Crystal, Space group, Functional, Result
Rb2NaMnF6, I4/mmm, HSE06 with independent particles, Abbe number ν_d calculated with HSE06 bands 64.1; ε_∞ (HSE06-IPA) 2.14; α_HSE06(193 nm) 1.96 per μm
β-NaGaO2, -, HSE06 with independent particles, Abbe number ν_d calculated with HSE06 bands 38.8; ε_∞ (HSE06-IPA) 2.67; α_HSE06(193 nm) 18.15 per μm
Rb2VF5, P4/mmm, HSE06 with independent particles, Abbe number ν_d calculated with HSE06 bands 77.2; ε_∞ (HSE06-IPA) 2.02; α_HSE06(193 nm) 0.62 per μm
baddeleyite-type ScOF, -, HSE06 with independent particles, Abbe number ν_d calculated with HSE06 bands 51.0; ε_∞ (HSE06-IPA) 3.15; α_HSE06(193 nm) 0 per μm
ordered Mg0.25Zn0.75O, "Cm, monoclinic", HSE06 with independent particles, Abbe number ν_d calculated with HSE06 bands 19.9; ε_∞ (HSE06-IPA) 3.23; α_HSE06(248 nm) 11.65 per μm
Cs2KMoCl6, "Fm-3m, cubic", HSE06 with independent particles, Abbe number ν_d calculated with HSE06 bands 36.0; ε_∞ (HSE06-IPA) 2.83; α_HSE06(193 nm) 42.99 per μm
Li3YS3, "R-3, rhombohedral", HSE06 with independent particles, Abbe number ν_d calculated with HSE06 bands 19.0; ε_∞ (HSE06-IPA) 4.38; α_HSE06(193 nm) 64.24 per μm
PbZr2O6, "P-31m, trigonal", HSE06 with independent particles, Abbe number ν_d calculated with HSE06 bands 17.7; ε_∞ (HSE06-IPA) 4.61; α_HSE06(193 nm) 34.44 per μm